Simulation summary

Task: estimate the HSE06 result for V_Ga near the interface of SiO2 on polar GaN surfaces (1.2 Å into the GaN from interface 2, the N face, (000-1), of GaN against SiO2, at a site bonded to 4 N) (remark: one site in one model; the defect moves or rebonds away from this site; includes a wider rearrangement of the stack; not converged with the cell's size; an unsure charge correction; this method missed its lab check).
Answer: thermodynamic charge transition level ε(0/-3) referenced to the GaN valence band maximum 2.15 eV, energy from the 0/-3 defect transition level up to the GaN CBM 1.06 eV, Fermi level above the amorphous SiO2 VBM at which charge states 0 and -3 have equal formation energy 3.21 eV and conduction band minimum of amorphous SiO2 minus the (0/-3) charge transition level 4.26 eV

Q: What does HSE06 give for an N vacancy with added H and F near the interface of Al2O3 on GaN(0001) (1.5 Å into the GaN from interface 1, the Ga face, (0001), of GaN against Al2O3) (remark: one site in one model; its depth differs with its charge; this method missed its lab check)?
A: The thermodynamic charge transition level ε(+3/+1) referenced to the GaN valence band maximum is 1.87 eV.

Task: estimate the HISS result for an O vacancy near the interface of Al2SiO5 on GaN(0001) (5.0 Å into the amorphous Al2SiO5 from interface 1, the Ga face, (0001), of GaN against Al2SiO5, at a site bonded to 2 Al + 1 Si) (remark: one site in one model; a metastable level in HSE06; not converged with the cell's size; a lower structure may be missing; the same calculation in HSE06 missed its lab check).
Answer: thermodynamic charge transition level ε(+2/+1) referenced to the GaN valence band maximum 3.92 eV

Task: estimate the r2SCAN result for an N vacancy with added OH near the interface of Si3N4 on the polar faces of GaN (1.2 Å into the amorphous Si3N4 from interface 1, the Ga face, (0001), of GaN against Si3N4) (remark: one site in one model; the passivant doesn't stay bonded at the defect; the same calculation in HSE06 missed its lab check).
Answer: thermodynamic charge transition level ε(+2/0) referenced to the GaN valence band maximum 1.75 eV